reaction Ru(tmm)(CO)2* → Ru(tmm)(CO)* + CO* on Al-terminated RuAl(100), tmm: trimethylenemethane by RPBE//rev-vdW-DF2 (remark: this method puts whole depositions too far uphill; a bond is so stretched that an adsorbate may be little more than its pieces) => ΔEr (each adsorbed species calculated separately) 0.96 eV